Computed values

Compound; Space group; Case; Functional; Remark; Result
MoSi2; I4/mmm; free-standing [100] NW (diameter 1.06 nm), Mo7Si14 per period, 21 atoms in total; RPBE on rescaled r2SCAN geometries; "functionals differ widely on its moments; its moments gain little, and may vanish with more k-points"; "largest local magnetic moment on any atom 0.09 μB; min. on-site moment μ_min (negative if antiparallel to μ_max) 0.00 μB; net magnetic moment per 21-atom cell (sum of atomic moments) 0.11 μB"
SiH-covered Ni/Si-terminated NiSi(010) (b < a < c setting); -; slab area 1.16 × 10⁻¹⁴ cm² per cell; rev-vdW-DF2; "not checked against measurements; a forced packing, past saturation"; E_f per adsorbate at 14.7 nm⁻² (average, referenced to SiH4(g) and H2(g)) -0.22 eV
rutile MgF2; P4_2/mnm; oxygen replacing fluorine (OF); DD-RSH-CAM; "the carriers may be the host's own; a charge may not be stable; this method missed its lab check"; q_max (stable charge states) 1 e
the gas-phase dissociative electron attachment e⁻ + GaCl2Br → GaClBr + Cl⁻; -; -; ωB97M-V//ωB97X-D3(BJ); not checked against measurements; 0 K thermochemical threshold energy 0.48 eV
clean α-Al2O3(0001) surface; -; "surface Al atom (bonded to 3 O, and to N of the adsorbate; 0.4 Å above the adsorbate-free surface's top heavy atom) beside reacted trisilylamine (split into H8NSi3 (on Al and O) and H (on Al)), surface coverage 0.73 nm⁻²"; r2SCAN ΔSCF on r2SCAN+rVV10 geometries; "its lab check passed, but had no case like this; other products may be lower"; "Al 2p3/2 chemical shift referenced to the substrate's own Al 2p3/2 line -0.17 eV; Al 2p3/2 BE shift from the substrate line (initial-state part only) -0.38 eV; ΔBE_final(Al 2p3/2) vs. substrate peak 0.21 eV"
pair of neutral Ag and In atoms in vacuum; -; lowest state found, φ defined by V(r) = (Z_1Z_2e²/4πε_0r)φ(r); scalar-relativistic r2SCAN; not checked against measurements; "screening function at an interatomic distance of 0.8 Å 0.0154; screening function at an interatomic distance of 0.9 Å 0.0109; screening function at an interatomic distance of 1 Å 0.00784; screening function at an interatomic distance of 1.1 Å 0.00564; screening function at an interatomic distance of 1.2 Å 0.00404; screening function at an interatomic distance of 1.3 Å 0.00285"
orthorhombic Sb2Se3; -; phosphorus replacing antimony (PSb), substitutional on Wyckoff letter c (multiplicity 4), selenium coordination number 6, mean neighbour distance 2.95 Å; DFT-HSE06; -; "nearest-neighbor P-Se distance (charge state +2) 2.28 Å; off-center displacement of P (charge state +2) 0.93 Å; nearest-neighbor P-Se distance (charge state 0) 2.29 Å; off-center displacement of P (charge state 0) 0.39 Å; nearest-neighbor P-Se distance (charge state -2) 2.29 Å; off-center displacement of P (charge state -2) 1.34 Å"
fcc Cu(111) / 7 atomic planes of Ta-terminated rock-salt TaN(111) / 4 atomic planes of hcp Ru(0001) / fcc Cu(111) junction; -; listed from the bottom up, matched at 13:9:12:13 surface cells, strained by up to 1.6%, each crystal's close-packed rows turned from the last one's by 14° then 30° then 16°, the two leads aligned; DFT-r2SCAN; "an idealized interface; a lower structure may exist"; "interlayer spacing (between the TaN and the Ru) 2.22 Å; shortest N-Ru distance (between the TaN and the Ru) 3.68 Å; shortest Ta-Ru distance (between the TaN and the Ru) 2.44 Å"
clean (111) surface of iridium; -; "F atom (bonded to Ti, and to Ir of the surface; one of 2 alike) of intact adsorbed TiF4, surface coverage 0.98 nm⁻²"; PBEsol ΔSCF on r2SCAN+rVV10 geometries; its lab check passed, but had no case like this; binding energy of the F 1s photoemission line (zero at the Fermi level, calibrated using one measured line) 683.47 eV
the aqueous conversion of [Zn(C2H6O7P2)(H2O)4] (octahedral, singlet, ligand bound by 2 phosphoryl O, protonated at alcohol O and phosphoryl O ×2) to [Zn(C2H6O7P2)(H2O)4] (trigonal bipyramidal, singlet, ligand bound by 1 phosphoryl O, protonated at alcohol O and phosphoryl O ×2); -; ligand, in any protonation state: 1-hydroxyethane-1,1-diphosphonate; PBE0-D3(BJ)/SMD//B3LYP-D4 with no outer waters; not checked against measurements; standard Gibbs energy change (ΔG°, 25 °C) 0.1 kJ mol⁻¹
ScN; Fm-3m; (111) coherent twin boundary with a cation twin plane, image separation of 28 Å; DFT-r2SCAN; not checked against measurements; "theoretical band-gap shrinkage 0.060 eV; valence band edge shift with respect to the perfect crystal 0.034 eV; E_CBM − E_CBM(perfect crystal) -0.027 eV"
clean TiN(100) surface; -; "tricarbonyl(2,3-dimethylbutadiene)ruthenium adsorbed on a full inhibitor layer of 3-hexyne (bound by hexyne → C6H9* + ½ H2; 2.8 per nm²), less one molecule per cell,, supercell area 1.78 nm², p_gas = 10 Pa"; transition-state theory on rev-vdW-DF2//r2SCAN+rVV10; "not checked against measurements; its electronic state is in doubt; the adsorbed precursor has a lower state, perhaps behind a barrier; with estimated vibrations"; log10 of the fractional coverage of physisorbed or chemisorbed intact molecules in equilibrium with the gas at 250 °C, not counting reactions -8.9
amorphous indium gallium zinc oxide with an atomic ratio of In:Ga:Zn = 10:1:1; -; "O atom (bonded to 3 In and 1 Zn; 3.22 Å from the defect) at an O vacancy (charge +2; the missing O was bonded to 2 In and 1 Zn; nearest metals In at 2.1 Å, Zn at 2.2 Å, In at 2.6 Å, In at 3.3 Å and In at 3.4 Å)"; DFT-r2SCAN; "such values missed their lab check; a learned potential made the glass"; "C_Q(¹⁷O) 2.63 MHz; electric field gradient asymmetry parameter 0.36"
gas-phase dissociative electron attachment e⁻ + SiEt(OMe)2 → SiEt(OMe)⁻ + OCH3; -; -; ωB97M-V//ωB97X-D3(BJ); not checked against measurements; 0 K thermochemical threshold energy 3.09 eV
oxygen-deficient Pb-doped rutile TiO2 (2 Ti-site Pb and 2 O vacancies in 8 f.u.); -; lowest-energy configuration found, relaxed to zero stress, space group Cm, parent rutile axes with a ≤ b; r2SCAN+rVV10; "this method missed its lab check; the rutile cell is probably only metastable; the rutile cell is partly reconstructed; the cell is polar, so this may be a frozen ferroelectric's response; undoped rutile TiO2 comes out much too soft"; "frequency of the soft mode polarized along a 138 cm^-1; ω_soft (E ∥ b) 138 cm^-1; soft-mode frequency along the c axis 47 cm^-1; soft-mode dielectric strength normalised to the sum over all polar phonons (E ∥ a) 0.21; soft-mode share of the b-axis lattice permittivity 0.21; proportion of the ionic dielectric response along c arising from the soft phonon 0.41"
gaseous SF3⁻; -; singlet, anion of: sulfur trifluoride; ωB97X-D3(BJ); -; "Hirshfeld partial charge on sulfur -0.04 e; least positive Hirshfeld partial charge among the fluorine atoms -0.38 e; most positive Hirshfeld charge on a single F atom -0.20 e"